gaseous InMe3(NCMe), name: (acetonitrile)trimethylindium
functional: binary-encounter-Bethe (BEB) theory on G0W0 levels//ωB97X-D3(BJ)
remark: not checked against measurements
electron energy at the ionization cross section maximum: 72 eV

Si$_{3}$H$_{8}$* dissociation to SiH$_{3}$SiHSiH$_{3}$* + H* over I-precovered (5.9 nm⁻²), Si-terminated C54-TiSi$_{2}$(111), slab area 1.36 × 10⁻¹⁴ cm² per cell
functional: harmonic transition-state theory on optB88-vdW//rev-vdW-DF2
remark: the same calculation in rev-vdW-DF2 missed its lab check on clean surfaces' barriers; the layer has a lower arrangement that the search missed
decadic logarithm of the reactive sticking coefficient at 300 °C in the absence of blocking by the layer: -10.5

precursor complex for gas-phase protolysis, Ta(N(CH$_{3}$)$_{2}$)5 + HCOOH → Ta(N(CH$_{3}$)$_{2}$)4(HCOO) + HN(CH$_{3}$)$_{2}$, spin multiplicity 1
functional: ωB97M-V//ωB97X-D3(BJ)
remark: not checked against measurements
ΔH(298 K) relative to separated reactants: -37.6 kJ/mol

OH-terminated m-HfO$_{2}$($\bar{1}$11) (terminal OH: 2.3 nm⁻², bridging OH: 2.3 nm⁻²), O atom (in C6H14O3V; bonded to C and V, and to Hf of the surface; one of 2 alike) of the adsorbed product of the step O-H* + VO(OiPr)3 → O-VO(OiPr)2* + iPrOH, θ = 0.76 nm⁻²
functional: HSE06 ΔSCF on r2SCAN+rVV10 geometries
remark: not checked against measurements; the product may have lower forms
core-level O 1s binding-energy shift (relative to O bonded to C and V in gaseous VO(OiPr)3): -0.13 eV

zinc oxide (ZnO), carbon-on-oxygen substitution (C$_{O}$), off-site C (C_i-vacancy-like), q = +3, total spin moment 1 μ$_{B}$
functional: HSE06 (partly with r2SCAN force constants) + T-matrix
remark: not checked against measurements; the defect's scattering is probably a little low; a charged defect's resonance can depend on the cell's size; leaves out scattering by the defect's spin or reorientation; rough, as an atom is too loosely held to be harmonic
f$_{res}$,min from the phonon scattering phase shifts, sharp or broad resonance: 0.62 THz

m-zirconia, arsenic-on-oxygen substitution (As$_{O}$), on O bonded to 3 Zr at 2.09 Å on average, magnetization 1 μB per cell at charge +6 and 0 μB per cell at charge +5, not the lowest-energy form at charge +5
functional: HSE06
remark: it has rearranged away from the named sites; one charge is never the lowest (negative U); an unsure charge correction
ΔQ in the one-dimensional configuration coordinate diagram (+6/+5): 3.61 amu^½ Å
ΔR$_{max}$ between charge states +6 and +5: 0.37 angstrom

β-gallium oxide, molybdenum-on-gallium substitution (Mo$_{Ga}$), charge 0, spin 3/2, on the Ga site with 6 O at a mean 2.00 Å, about Cs symmetry, nucleus: Ga with 4 O at 1.83 to 1.86 Å, 3.33 Å from the atom with the most spin
functional: PBEsol on HSE06 geometries
e²qQ/h for ⁶⁹Ga: 18.3 MHz
N↑ − N↓ in the atom's Voronoi cell: 0.006 electrons

amorphous In-Ga-Zn oxide (In:Ga:Zn = 5:1:6), O atom (bonded to 4 Zn at 1.90 to 2.05 Å), defect-free, quenched sample 6
functional: r2SCAN with semicore states
remark: such values missed their lab check; a learned potential made the glass; the sign means little, as η is near 1
C_Q(¹⁷O): 3.01 MHz

HNMe2 adsorbed on β-Si3N4(0001) with 6.0 Si-H and 6.0 NH per nm², molecularly adsorbed at 0.67 per nm²
functional: RPBE-D3//r2SCAN+rVV10
remark: not checked against measurements
energy of adsorption, negative when adsorption is favorable: -0.52 eV

amorphous gallium zinc oxide with an atomic Ga:Zn ratio of 5:1, Ga atom (with a share of the trapped electrons; neighbours O at 1.90, 1.90 and 2.05 Å; nearest metal Ga at 2.55 Å; 1.69 Å from the defect) at an O vacancy (charge 0; the missing O was bonded to 3 Ga; nearest metals Ga at 1.5 Å, Ga at 1.7 Å, Ga at 2.9 Å, Ga at 3.0 Å and Zn at 3.5 Å)
functional: r2SCAN
remark: such values missed their lab check; a learned potential made the glass
gallium-71 quadrupolar coupling C_Q: 25.5 MHz
asymmetry parameter η of the electric field gradient tensor: 0.84

2H-WSe2 (P63/mmc) with Re on 2% of the W sites (3.2×10²⁰ cm⁻³), bulk layered crystal, periodic array of neutral dopants, at the undoped r2SCAN+rVV10 lattice, site symmetry mm2, no spin-orbit coupling
functional: TASK on r2SCAN+rVV10 geometries
remark: not checked against measurements; another form is close in energy, and other methods may prefer it
total spin moment per impurity: 1 μB
Re magnetic moment: 0.54 μB
contribution of Re's neighbours to the magnetic moment: 0.04 μB

amorphous indium zinc oxide with an atomic In:Zn ratio of 2:1, Zn atom (bonded to 5 O at 2.03 to 2.25 Å) (the lower in coupling of 2 such), melt-quench model no. 5, without defects
functional: LAK on r2SCAN geometries
remark: such values missed their lab check; a learned potential made the glass
⁶⁷Zn quadrupole coupling constant (C_Q): 15.2 MHz

amorphous mixed oxide of indium, gallium and zinc in the atomic proportions 3:1:2, O atom (bonded to 3 In and 1 Ga; 2.76 Å from the defect) at an O vacancy (charge +2; the missing O was bonded to 1 In, 1 Ga and 1 Zn; nearest metals Zn at 1.8 Å, Ga at 2.0 Å, In at 2.6 Å, In at 3.3 Å and In at 3.4 Å)
functional: HSE06 on r2SCAN geometries
remark: such values missed their lab check; a learned potential made the glass; the structure isn't a minimum in HSE06
C_Q(¹⁷O): 3.55 MHz

interstitial C defect in the near-interface region of an Al$_{2}$O$_{3}$/4H-SiC(0001) stack, 1.1 Å into the amorphous Al2O3 from interface 1, the Si face, (0001), of 4H-SiC against Al2O3, bonded to 1 Al + 2 O at charge +2, bonded to 3 Al + 1 O at charge -2, Fermi level at the VBM of 4H-SiC, against graphite
functional: HSE06
remark: one site in one model; includes a wider rearrangement of the stack; not checked against measurements
E$_{f}$ (q = +1): 2.61 eV
E$_{f}$ (q = 0): 4.19 eV

H_i defect in amorphous In-Ga-Sn-Zn oxide (In:Ga:Sn:Zn = 2:1:1:2), N = 145 atoms, sample 2, E$_{F}$ − E$_{CBM}$ = 0, with respect to ½H$_{2}$
functional: HISS
remark: a learned potential made the glass; not checked against measurements
site-minimum formation energy, charge +1: -0.71 eV
minimum E$_{form}$ over sites (q = -1, non-hydride structures omitted at q = -1): 1.01 eV
formation energy of a hydroxyl with two nearby trapped electrons at the most stable site in charge state -1: 0.10 eV

clean Si(001)-(2×1) surface, ε$_{xx}$ = ε$_{yy}$ = −3.0%, neutral Sb atom on Si's site, slab model with a 2.22 nm² lateral cell
functional: HSE06-D3(BJ)//r2SCAN+rVV10
remark: r2SCAN+rVV10 missed its lab check; its electronic state is in doubt; may include the trapping of the dopant's carrier
ΔE(9→6), negative when favorable: -0.13 eV

prereaction complex for the ligand exchange SnH(CH$_{3}$)$_{3}$(g) + BH$_{3}$(g) → SnH$_{2}$(CH$_{3}$)$_{2}$(g) + BH$_{2}$CH$_{3}$(g), spin multiplicity 1
functional: PBE0-D3(BJ)//ωB97X-D3(BJ)
remark: not checked against measurements
ΔH(298 K) relative to separated reactants: -92.9 kJ/mol

amorphous mixed oxide of indium, gallium and zinc in the atomic proportions 2:3:1, O atom (bonded to 1 In and 2 Ga; 3.67 Å from the defect) at an O vacancy holding one H (charge -1; as H on metal; the missing O was bonded to 1 In and 2 Ga; nearest metals In at 1.8 Å, Ga at 1.8 Å, Ga at 2.4 Å, Zn at 2.8 Å and In at 2.9 Å)
functional: HSE06 on r2SCAN geometries
remark: such values missed their lab check; a learned potential made the glass; metals trap two of the electrons, and in HSE06 such forms are almost never as stable as charge +1
C_Q(¹⁷O): 4.53 MHz

an O vacancy with added S near the interface of amorphous Al2O3 on β-Ga2O3(-201), 1.1 Å into the amorphous Al2O3 from interface 1
functional: HISS
remark: one site in one model; a lower structure may be missing; includes a wider rearrangement of the stack; not checked against measurements
E$_{b}$(S) at constant q = +2 (vs. free S atom, E$_{b}$ > 0 means bound): 2.23 eV

monoclinic HfO$_{2}$(001)/amorphous SiO$_{2}$ stack, O atom (bonded to 1 H at 0.96 Å and 3 Hf at 2.18 to 2.25 Å; bonded to the added H; 5.9 Å into the monoclinic HfO2 from the interface) at interstitial H (charge +1; 5.6 Å into the monoclinic HfO2 from the interface) in a stack
functional: HSE06 ΔSCF
remark: atoms' shifts narrowly missed their lab check; one small model of the interface
E$_{B}$(O 1s) − mean E$_{B}$(O 1s, interior of defect-free monoclinic HfO$_{2}$): 2.34 eV

magnesium at the Σ5 (310)[001] symmetric tilt grain boundary in fcc iridium, 1 solute atom per 0.94 nm²
functional: r2SCAN
remark: not checked against measurements
surface binding energy of the solute relative to a substitutional site in bulk Ir, negative for binding, at the most stable site on either fracture surface: -1.56 eV

intermetallic Cu$_{3}$Sn(0 1 0) slab (Pmmn), D0a structure, axes b < c < a, 17.1 Å slab, relaxed in the 1×1 cell, cut between atomic planes 2.14 Å apart, with Cu and Sn outermost on both sides, for the Sn atom 2.40 Å below the outermost atom
functional: r2SCAN
vertical shift from the bulk lattice site (positive towards the vacuum): 0.01 angstrom
lateral displacement relative to the bulk-terminated position: 0.03 angstrom
Bader effective charge Q: 0.28 e
nearest Sn–Cu separation: 2.659 angstrom

InGaZnO$_{4}$ (amorphous, low density, 5.24 g/cm³), O atom (bonded to 2 In and 2 Zn; 2.85 Å from the defect) at interstitial H (charge +1; as a hydroxyl; nearest metals Ga at 2.4 Å, In at 2.6 Å, Zn at 2.7 Å, Ga at 2.9 Å and Zn at 3.4 Å)
functional: r2SCAN
remark: such values missed their lab check; a learned potential made the glass
C_Q(¹⁷O): -1.93 MHz
asymmetry parameter η of the electric field gradient tensor: 0.58

zinc-blende InP (F-43m), interstitial O, charge 0, C1 but nearly Cs symmetry, local vibrational mode: the 3rd highest of 5 found about its light atoms, mostly of atoms other than the defect's O
functional: r2SCAN
remark: the defect has a further local mode, which wasn't calculated; may lie within the host's longitudinal optical band
fraction of the mode's kinetic energy on a P atom 1.58 Å from the defect's O atom: 0.42
squared amplitude of the normalized mass-weighted eigenvector on a P atom close to the defect: 0.19
mode kinetic energy fraction on In at 2.06 Å from the defect's O: 0.05

InN in the P63mc structure containing 4.5×10²⁰ silicon impurities per cubic centimeter on 1.39% of the indium lattice positions, periodically repeated neutral dopants, lattice constants fixed at the undoped r2SCAN values, no SOC
functional: r2SCAN
remark: the same calculation in HSE06 missed its lab check
optical effective mass along the c axis (undoped host, rigid bands, same electron concentration): 0.314 m_0
optical effective mass perpendicular to the c axis (undoped host, rigid bands, same electron concentration): 0.344 m_0

CH$_{3}$OH* + F* -> CH$_{3}$O* + HF* on Pt (111)
functional: optB88-vdW//rev-vdW-DF2
remark: not checked against measurements
energy change of the surface reaction, each species adsorbed on its own: 0.06 eV

ordered Mg$_{0.5}$Zn$_{0.5}$O (Pmc2$_{1}$), iridium-on-zinc substitution (Ir$_{Zn}$), chemically ordered alloy, elemental reservoirs (Δμ$_{i}$ = 0 for all species)
functional: rev-vdW-DF2 with HSE06 band edges
remark: not checked against measurements
ΔH$_{f}$ (E$_{F}$ = E$_{VBM}$ + E$_{g}$/2): 4.94 eV
favoured charge state with the Fermi energy at the middle of the band gap: 1 e

vacant Ga site near the interface of Al$_{2}$O$_{3}$ on a GaAs(001) substrate with Ga termination, 9.0 Å into the GaAs from interface 2, the lower cation-terminated (001) face of GaAs against Al2O3, at a site bonded to 4 As
functional: HSE06
remark: one site in one model; a metastable level; this method missed its lab check
ε$_{vert}$(-1→-2) − E$_{VBM}$(GaAs): 0.56 eV
E$_{rel}$ (q: -1 → -2, after the vertical transition): 0.18 eV
ε$_{vert}$(-2→-1) − E$_{VBM}$(GaAs): 0.25 eV
E$_{rel}$ (q: -2 → -1, after the vertical transition): 0.14 eV
ΔQ = (Σ m$_{i}$ ΔR_i²)^½ between charge states -1 and -2: 3.0 amu^½ Å

the reaction Ru(C2H5)Cp(CO)* → Ru(C2H5)(CO)* + (Cp)* on Ru(10-11)
functional: RPBE//rev-vdW-DF2
remark: a bond is so stretched that an adsorbate may be little more than its pieces; only an estimate, as no saddle converged
transition-state energy relative to the adsorbed reactant: 0.16 eV

amorphous mixed oxide of indium, gallium and zinc in the atomic proportions 2:1:3, O atom (bonded to 1 In and 2 Zn; 2.86 Å from the defect) at interstitial H (charge -1; as H on metal; nearest metals Zn at 1.7 Å, In at 1.8 Å, Zn at 2.7 Å, Zn at 2.8 Å and Zn at 3.0 Å)
functional: LAK on r2SCAN geometries
remark: such values missed their lab check; a learned potential made the glass; usually not the lowest form at this charge; includes a lasting rearrangement of the glass
C_Q(¹⁷O): 3.41 MHz

Si–Br bond scission by OH⁻(aq) in the Si(SiH$_{3}$)$_{3}$–Br cluster representing a halogen-etched Si surface, 6 additional explicit water molecules, 1 M etchant, direct pathway without adduct formation
functional: ωB97M-V/C-PCM//B3LYP-D4
remark: this method missed its lab check; rough, as its top isn't a saddle
Gibbs free energy barrier at 25 °C (largest rise from the reactants or any preceding minimum): 32.4 kJ/mol
log₁₀(k$_{TST}$/s⁻¹) per bond (25 °C, [etchant] = 1 M): 7.1

AlN(0001) with three of every four top Al atoms bonded to NH$_{2}$ and the fourth to NH$_{3}$, recoil ejection of H from the surface, T = 0 K, cell area A = 1.00 nm², outward recoil ⊥ surface, outermost H bound to 1 surface N
functional: r2SCAN molecular dynamics
remark: not checked against measurements
estimated final outward KE of ejected H following a recoil of 5.737 eV: 0.18 eV
estimated final outward KE of ejected H following a recoil of 7.251 eV: 1.88 eV